Calculated properties

compound & symmetry & theory & formation energy from the elements [eV/atom] \\
\hline
SnGeC4 & P3m1 & hybrid DFT (HSE06) & 1.13 \\
LuRu3B & Pm-3m & MS2 & -0.26 \\